First-principles data

Formula	Space group	Case	Functional	ΔE$_f$ [eV]
Hf4PtGa3	Pmm2	neutral Ga vacancy (site 3 of 3), 32-atom cell, from the pure elements	PBEsol	2.9